Crystal & Case & Method & Remark & Result \\
\hline
pristine TiN(100) & reaction Ru(tmm)(CO)3 → Ru(tmm)(CO)2* + CO* (Ru(tmm)(CO)3 = tricarbonyl(trimethylenemethane)ruthenium) at a full inhibitor layer of 3-hexyne (bound by hexyne → C6H9* + ½ H2; 2.8 per nm²), 1.78 nm² cell, gas at 10 Pa & transition-state theory on r2SCAN+rVV10 & not checked against measurements; from a constrained structure, not a true saddle; its electronic state is in doubt; the product can fall back, so it assumes a further step that takes 1 s; with estimated vibrations & log10 of the site-normalized net reaction rate in s⁻¹ at 150 °C, with competing channels neglected -19.9; log10 of the site-normalized net reaction rate in s⁻¹ at 250 °C, with competing channels neglected -18.7; log10 of the site-normalized net reaction rate in s⁻¹ at 350 °C, with competing channels neglected -17.9 \\
pristine Pt(111) & reaction HfCl4 → HfCl3* + Cl* at a full inhibitor layer of acetylacetone (enol) (bound by Hacac → C5H7O2* + ½ H2; 2.4 per nm²), 1.67 nm² cell, gas at 10 Pa & transition-state theory on optB88-vdW//r2SCAN+rVV10 & not checked against measurements; the product can fall back, so it assumes a further step that takes 1 s; with estimated vibrations & log10 of the site-normalized net reaction rate in s⁻¹ at 150 °C, with competing channels neglected -8.0; log10 of the site-normalized net reaction rate in s⁻¹ at 250 °C, with competing channels neglected -8.8; log10 of the site-normalized net reaction rate in s⁻¹ at 350 °C, with competing channels neglected -9.4 \\
amorphous Si$_{3}$N$_{4}$ film surface with NH$_{2}$ and NH site densities of 4.3 and 4.3 nm⁻², respectively & reaction [C2H3O2]* + MoOF4 → F* + [C2H3O2]MoOF3 at a full inhibitor layer of acetic acid (bound by AcOH + NH2* → C2H3O2* + NH3; 4.3 per nm²), 1.16 nm² cell, gas at 10 Pa & transition-state theory on r2SCAN+rVV10 & not checked against measurements; a higher saddle may lie on the way; an unconfirmed saddle; its edge-sharing tetrahedra may be unusually reactive; its electronic state is in doubt; one patch of a glass that a learned potential made; the by-product is still bonded; the slab has a lower form; with estimated vibrations & log10 of the site-normalized net reaction rate in s⁻¹ at 250 °C, with competing channels neglected -6.0; log10 of the site-normalized net reaction rate in s⁻¹ at 400 °C, with competing channels neglected -4.3; log10 of the site-normalized net reaction rate in s⁻¹ at 550 °C, with competing channels neglected -3.2 \\
amorphous Al$_{2}$O$_{3}$ surface bearing 7.2 OH groups per nm² & reaction OH* + PhSH → SPh* + H2O (PhSH = benzenethiol), 1.11 nm² cell, gas at 10 Pa & transition-state theory on ωB97M-V//r2SCAN+rVV10 & r2SCAN+rVV10 missed its lab check on sticking probabilities; a lower path may exist; one patch of a glass that a learned potential made; the slab has a lower form & log10 of the site-normalized net reaction rate in s⁻¹ at 150 °C, with competing channels neglected -0.2; log10 of the site-normalized net reaction rate in s⁻¹ at 250 °C, with competing channels neglected -0.6; log10 of the site-normalized net reaction rate in s⁻¹ at 350 °C, with competing channels neglected -0.8; log10 of the site-normalized net reaction rate in s⁻¹ at 450 °C, with competing channels neglected -1.0 \\
amorphous Ta2O5 with 4.7 OH per nm² & reaction Mo(NMe2)4 → Mo(NMe2)3* + NMe2* (with one of the surface's OH2 pulled off it and onto the Mo in the product's settled form; Mo(NMe2)4 = tetrakis(dimethylamido)molybdenum), 1.27 nm² cell, gas at 10 Pa & transition-state theory on HSE06-D3(BJ)//r2SCAN+rVV10 & r2SCAN+rVV10 missed its lab check on sticking probabilities; an upper limit; crowded by its periodic images; from a constrained structure, not a true saddle; one patch of a glass that a learned potential made; the product can fall back, so it assumes a further step that takes 1 s; the slab has a lower form; with estimated vibrations & log10 of the site-normalized net reaction rate in s⁻¹ at 150 °C, with competing channels neglected 2.2; log10 of the site-normalized net reaction rate in s⁻¹ at 250 °C, with competing channels neglected -1.1; log10 of the site-normalized net reaction rate in s⁻¹ at 350 °C, with competing channels neglected -3.3; log10 of the site-normalized net reaction rate in s⁻¹ at 450 °C, with competing channels neglected -4.9 \\
pristine Ru(0001) & reaction HfCl4 → HfCl3* + Cl* at a full inhibitor layer of 2,2,6,6-tetramethyl-3,5-heptanedione (enol) (bound by Hthd → C11H19O2* + ½ H2; 1.9 per nm²), less one molecule per cell,, 1.57 nm² cell, gas at 10 Pa & transition-state theory on optB88-vdW//r2SCAN+rVV10 & not checked against measurements; the product can fall back, so it assumes a further step that takes 1 s; with estimated vibrations & log10 of the site-normalized net reaction rate in s⁻¹ at 150 °C, with competing channels neglected 0.1; log10 of the site-normalized net reaction rate in s⁻¹ at 250 °C, with competing channels neglected 0.2; log10 of the site-normalized net reaction rate in s⁻¹ at 350 °C, with competing channels neglected 0.3 \\
amorphous HfO$_{2}$ surface bearing 6.7 OH groups per nm² & reaction O-H* + HfCp(NMe2)3 → O-Hf(C5H5)(NMe2)2* + HNMe2 (HfCp(NMe2)3 = (cyclopentadienyl)tris(dimethylamido)hafnium) at a full inhibitor layer of iodoethane (bound by EtI → C2H5* + I*; 1.7 per nm²), less one molecule per cell,, 1.19 nm² cell, gas at 10 Pa & transition-state theory on r2SCAN+rVV10 & not checked against measurements; one patch of a glass that a learned potential made; with estimated vibrations & log10 of the site-normalized net reaction rate in s⁻¹ at 150 °C, with competing channels neglected 4.1; log10 of the site-normalized net reaction rate in s⁻¹ at 250 °C, with competing channels neglected 3.5; log10 of the site-normalized net reaction rate in s⁻¹ at 350 °C, with competing channels neglected 1.9 \\
Cu native-oxide surrogate, Cu$_{2}$O(100) with 5.6 bridging OH per square nanometer & reaction AlMe3 → AlMe2* + Me* (AlMe3 = trimethylaluminium), 1.43 nm² cell, gas at 10 Pa & transition-state theory on optB88-vdW//r2SCAN+rVV10 & r2SCAN+rVV10 missed its lab check on sticking probabilities; the product can fall back, so it assumes a further step that takes 1 s; the saddle covers only part of the step; with estimated vibrations & log10 of the site-normalized net reaction rate in s⁻¹ at 150 °C, with competing channels neglected -6.6; log10 of the site-normalized net reaction rate in s⁻¹ at 250 °C, with competing channels neglected -7.1; log10 of the site-normalized net reaction rate in s⁻¹ at 350 °C, with competing channels neglected -8.2; log10 of the site-normalized net reaction rate in s⁻¹ at 450 °C, with competing channels neglected -9.0 \\
amorphous SiO$_{2}$ surface bearing 4.1 OH groups per nm² & reaction Ru(C6H6)(chd) → Ru(C6H6)* + chd (Ru(C6H6)(chd) = (benzene)(1,3-cyclohexadiene)ruthenium) at a full inhibitor layer of bis(dimethylamino)dimethylsilane (bound by SiMe2(NMe2)2 + H* → SiC4H12N* + C2H7N; 2.1 per nm²), less one molecule per cell,, 1.45 nm² cell, gas at 10 Pa & transition-state theory on r2SCAN+rVV10 & not checked against measurements; from a constrained structure, not a true saddle; one patch of a glass that a learned potential made; other bonds change too; the constraint may raise the top; the reference layer relaxed to a lower form; the slab has a lower form; the true top may be higher; with estimated vibrations & log10 of the site-normalized net reaction rate in s⁻¹ at 150 °C, with competing channels neglected -35.4; log10 of the site-normalized net reaction rate in s⁻¹ at 250 °C, with competing channels neglected -28.9; log10 of the site-normalized net reaction rate in s⁻¹ at 350 °C, with competing channels neglected -24.4 \\
amorphous TiO$_{2}$ surface bearing 4.1 OH groups per nm² & reaction C4H12NOSi* + H2 → C4H13NOSi + H* at a full inhibitor layer of bis(dimethylamino)dimethylsilane (bound by SiMe2(NMe2)2 + H* → SiC4H12N* + C2H7N; 2.0 per nm²), 1.46 nm² cell, gas at 10 Pa & transition-state theory on optB88-vdW//r2SCAN+rVV10 & r2SCAN+rVV10 missed its lab check on layers' densities and losses; one patch of a glass that a learned potential made; the loss may only thin the layer & log10 of the site-normalized net reaction rate in s⁻¹ at 150 °C, with competing channels neglected -23.6; log10 of the site-normalized net reaction rate in s⁻¹ at 250 °C, with competing channels neglected -17.3; log10 of the site-normalized net reaction rate in s⁻¹ at 350 °C, with competing channels neglected -13.1; log10 of the site-normalized net reaction rate in s⁻¹ at 450 °C, with competing channels neglected -10.1 \\
pristine Cu(111) & reaction SiMe2(nBu)(NMe2) → SiMe2(nBu)* + NMe2* (SiMe2(nBu)(NMe2) = butyl(dimethylamino)dimethylsilane), 1.48 nm² cell, gas at 10 Pa & transition-state theory on rev-vdW-DF2//r2SCAN+rVV10 & this method missed its lab check on sticking probabilities; the product can fall back, so it assumes a further step that takes 1 s; with estimated vibrations & log10 of the site-normalized net reaction rate in s⁻¹ at 150 °C, with competing channels neglected -13.4; log10 of the site-normalized net reaction rate in s⁻¹ at 250 °C, with competing channels neglected -13.1; log10 of the site-normalized net reaction rate in s⁻¹ at 350 °C, with competing channels neglected -13.6; log10 of the site-normalized net reaction rate in s⁻¹ at 450 °C, with competing channels neglected -14.0 \\
Si(100)-2×1:H, with a single H on every dimer atom & reaction PCl3 → PCl2* + Cl* (opening one of the surface's Si-Si bonds), 1.18 nm² cell, gas at 10 Pa & transition-state theory on r2SCAN+rVV10 & this method missed its lab check on sticking probabilities; with estimated vibrations & log10 of the site-normalized net reaction rate in s⁻¹ at 150 °C, with competing channels neglected -14.8; log10 of the site-normalized net reaction rate in s⁻¹ at 250 °C, with competing channels neglected -12.0; log10 of the site-normalized net reaction rate in s⁻¹ at 350 °C, with competing channels neglected -10.1; log10 of the site-normalized net reaction rate in s⁻¹ at 450 °C, with competing channels neglected -8.7 \\
pristine Mo(110) & reaction PhSH → S* + C6H5* + H* (in which further bonds part too; PhSH = benzenethiol), 1.12 nm² cell, gas at 10 Pa & transition-state theory on r2SCAN+rVV10 & this method missed its lab check on sticking probabilities; other bonds change too; with estimated vibrations & log10 of the site-normalized net reaction rate in s⁻¹ at 150 °C, with competing channels neglected 4.4; log10 of the site-normalized net reaction rate in s⁻¹ at 250 °C, with competing channels neglected 4.3; log10 of the site-normalized net reaction rate in s⁻¹ at 350 °C, with competing channels neglected 4.3; log10 of the site-normalized net reaction rate in s⁻¹ at 450 °C, with competing channels neglected 4.3 \\
bare W(110) & reaction HfCl4 → HfCl3* + Cl* at a full inhibitor layer of 1,2,4-triazole (bound by triazole → C2H3N3*; 2.7 per nm²), less one molecule per cell,, 1.48 nm² cell, gas at 10 Pa & transition-state theory on rev-vdW-DF2//r2SCAN+rVV10 & not checked against measurements; an unconfirmed saddle; the product can fall back, so it assumes a further step that takes 1 s; with estimated vibrations & log10 of the site-normalized net reaction rate in s⁻¹ at 150 °C, with competing channels neglected -1.7; log10 of the site-normalized net reaction rate in s⁻¹ at 250 °C, with competing channels neglected -1.3; log10 of the site-normalized net reaction rate in s⁻¹ at 350 °C, with competing channels neglected -1.0 \\
pristine Co(0001) & reaction MoO2Cl2 → MoOCl2* + O* at a full inhibitor layer of (dimethylamino)trimethylsilane (bound by SiMe3(NMe2) → SiC5H14N* + ½ H2; 2.0 per nm²), less one molecule per cell,, 1.47 nm² cell, gas at 10 Pa & transition-state theory on r2SCAN+rVV10 & not checked against measurements; the product can fall back, so it assumes a further step that takes 1 s; with estimated vibrations & log10 of the site-normalized net reaction rate in s⁻¹ at 250 °C, with competing channels neglected -4.7; log10 of the site-normalized net reaction rate in s⁻¹ at 400 °C, with competing channels neglected -3.7; log10 of the site-normalized net reaction rate in s⁻¹ at 550 °C, with competing channels neglected -3.0 \\
amorphous MoO3 with 4.1 OH per nm² (a model of molybdenum's native oxide) & reaction EtOH → OEt* + H* (by O-H scission; EtOH = ethanol), 1.46 nm² cell, gas at 10 Pa & transition-state theory on rev-vdW-DF2//r2SCAN+rVV10 & this method missed its lab check on sticking probabilities; a lower path may exist; one patch of a glass that a learned potential made; the product can fall back, so it assumes a further step that takes 1 s; with estimated vibrations & log10 of the site-normalized net reaction rate in s⁻¹ at 150 °C, with competing channels neglected -5.0; log10 of the site-normalized net reaction rate in s⁻¹ at 250 °C, with competing channels neglected -6.6; log10 of the site-normalized net reaction rate in s⁻¹ at 350 °C, with competing channels neglected -7.7; log10 of the site-normalized net reaction rate in s⁻¹ at 450 °C, with competing channels neglected -8.5 \\